Within ωB97M-V//ωB97X-D3(BJ), the gas-phase dissociation Cu(NH2)(acac)⁺ → Cu(NH2)⁺ + acac (acac: acetylacetonato) (remark: not checked against measurements; a ground state's spin is unsure; spin-contaminated) is found to have a D(0 K) of 3.09 eV. the gas-phase dissociation As(NMe2)2⁻ → As(NMe2)⁻ + NMe2 was studied in ωB97M-V//ωB97X-D3(BJ) (remark: not checked against measurements), where its D(0 K) equals 2.36 eV. ZrOBr⁺ formation from gaseous ZrOBr₂⁺ by neutral loss of Br was studied in ωB97M-V//ωB97X-D3(BJ) (remark: not checked against measurements), where its D(0 K) equals 1.41 eV. Within ωB97M-V//ωB97X-D3(BJ), anion dissociation (NbCl₅(NH₃)⁻ → NbCl₄(NH₃)⁻ + Cl, gas phase) (remark: not checked against measurements; far from the other functionals) is found to have a D(0 K) of 3.54 eV.